Calculated properties

InAlP<sub>2</sub> (P-4m2), -0.8% biaxial strain in the (001) plane by GGA-PBE → volume 23 Å³/atom